- tetragonal RhTh2N2 (space group I4/mmm): phonons alone in r2SCAN, at 300 K r2SCAN electron mean free path at 300 K 12.9 nm
- tetragonal SrPd2P2 (space group I4/mmm): phonons alone in r2SCAN, at 300 K r2SCAN electron mean free path at 300 K 6.5 nm